| crystal | space group | case | functional | result |
|---|---|---|---|---|
| rhombohedral YHgSTe | R-3m | - | rev-vdW-DF2 | DOS near EF (about ±0.2 eV) 0.666 states/eV per atom |
| rhombohedral In3Te4 | R-3m | -1.5% [0001] uniaxial strain | rVV10 | DOS near EF (about ±0.2 eV) 0.281 states/eV per atom; strain energy per atom 0.708 meV atom⁻¹; uniaxial normal stress (compression negative) -0.462 GPa |
| UZnGa | P63/mmc | - | PBEsol+SOC | DOS near EF (about ±0.2 eV) 1.571 states/eV per atom; maximum site-projected spin moment 1.825 μ_B; magnitude of the largest atomic orbital magnetic moment 0.937 μ_B |
| orthorhombic HfNbLiCuSn4 | Pmm2 | - | rSCAN | DOS near EF (about ±0.2 eV) 0.229 states/eV per atom |